First-principles data

## Ti4BeN2 [Cmcm], temperature: 300
Boltzmann equation in PET-MAD, on a structure that the potential relaxed and DFT didn't results
remark: without scattering by electrons; metallic, and in good metals electrons carry most of the heat; the lattice part leaves out scattering by electrons, so may be too high
κ_lat along the b axis at room temperature from the phonon Boltzmann equation with a machine-learned potential: 31.41 W/(m·K)
κ_ph ∥ c (300 K, BTE, ML potential): 28.19 W/(m·K)